α-cristobalite SiO2(101) surface with 4.9 single silanol groups per nm², gain peak (mostly the O-H stretch of hydrogen-bonded OH bonded to Si; the higher in wavenumber of 2 such) in the infrared difference spectrum (after less before, reacting groups only, field normal to the surface, 20 cm-1 line width) of the step Ru(chd)(CO)3 → Ru(chd)(CO)2* + CO (chd = 1,3-cyclohexadiene), 1.6 nm² cell / r²SCAN+rVV10 (remark: not checked against measurements; the product may have lower forms) / per-cell gain in infrared absorption intensity, given as that of one equally tall line: 62 km/mol